According to rev-vdW-DF2, hexagonal S1 Se1 W1 [#187] has an atomic volume of 19.2 Å3/atom. According to PET-MAD-S 1.6+D3(BJ) (machine-learned potential), rhombohedral F6 Li1 Sb1 [#148] has an atomic volume of 12.2 Å3/atom. At the r2SCAN+SOC level, TaTi2Si3 [P2/m] shows an atomic volume of 14.9 Å3/atom. At the HSE06 level, tetragonal Co2 Ir1 Pd1 Si2 [#99] (remark: doubtful) shows an atomic volume of 12.9 Å3/atom. At the PET-MAD-S 1.6+D3(BJ) (machine-learned potential) level, 1T-HfSe2 [P-3m1] shows an atomic volume of 25.1 Å3/atom. According to HSE06, monoclinic Al1 As2 Ga1 In2 P2 [#5] has an atomic volume of 24.1 Å3/atom. According to r2SCAN-L, rhombohedral Nb3 Pt2 Zr3 [#155] has an atomic volume of 18.8 Å3/atom. At the EAM (force field) level, monoclinic Ag5 Au2 [#12] shows an atomic volume of 17.0 Å3/atom. At the r²SCAN level, monoclinic As4 Ba3 Mg2 [#12] shows an atomic volume of 29.7 Å3/atom. At the r²SCAN level, cubic Al1 Mn1 Pt1 Rh1 [#216] shows an atomic volume of 14.1 Å3/atom. According to r²SCAN, Mo2MnV2Co [C2/m] has an atomic volume of 12.9 Å3/atom. According to r²SCAN, TaIrCu2Ni2 [Imm2] has an atomic volume of 12.2 Å3/atom. According to MACE-MPA-0 (machine-learned potential), orthorhombic Ag1 Mg1 Sr6 [#69] has an atomic volume of 44.5 Å3/atom. According to BEEF-vdW, monoclinic Ag4 Cu3 Pt1 [#12] has an atomic volume of 16.0 Å3/atom. According to PET-OMat-S (machine-learned potential), tetragonal Hf1 N4 Sc4 [#87] has an atomic volume of 12.9 Å3/atom. At the optPBE-vdW level, monoclinic Ag2 Ni1 Pd3 V6 [#12] shows an atomic volume of 14.4 Å3/atom. According to PET-MAD-S 1.6 (machine-learned potential), cubic Si1 Zn2 [#225] has an atomic volume of 16.9 Å3/atom. According to PBEsol, hexagonal Ga1 Ge1 Ru6 [#187] has an atomic volume of 13.6 Å3/atom. According to r²SCAN, orthorhombic Mo5 Nb2 Ta1 [#69] has an atomic volume of 16.4 Å3/atom. At the SevenNet-0 (machine-learned potential) level, tetragonal Cu1 Ni5 [#123] shows an atomic volume of 11.0 Å3/atom. At the PBEsol level, ZrCd [P4/nmm] shows an atomic volume of 21.0 Å3/atom. At the r²SCAN level, monoclinic Mg2 S7 Se2 Te1 Zn8 [#6] shows an atomic volume of 21.6 Å3/atom. At the PBEsol level, Y3Rh2Sn [P4/mmm] shows an atomic volume of 21.5 Å3/atom. At the r²SCAN level, monoclinic Ni2 Pt2 Rh1 [#12] shows an atomic volume of 13.4 Å3/atom. According to r²SCAN, monoclinic Bi1 Ir1 Se1 [#14] has an atomic volume of 22.2 Å3/atom. At the optB88-vdW level, monoclinic Cs2 F4 H2 Si1 [#12] shows an atomic volume of 16.7 Å3/atom. According to PBEsol, ZrNb3C3 [R3m] has an atomic volume of 12.7 Å3/atom. At the PBEsol level, orthorhombic B4 La2 Mn5 [#69] shows an atomic volume of 12.7 Å3/atom. According to r²SCAN, cubic Hf1 Ir2 Mn1 [#225] has an atomic volume of 15.9 Å3/atom. At the PET-MAD-S 1.6+D3(BJ) (machine-learned potential) level, monoclinic In1 Se3 Y1 [#8] shows an atomic volume of 28.9 Å3/atom. According to r2SCAN+D3(BJ), triclinic I2 O2 Zr1 [#2] has an atomic volume of 26.9 Å3/atom. At the r²SCAN level, monoclinic Hf2 N8 Sc3 Ti3 [#12] shows an atomic volume of 10.8 Å3/atom.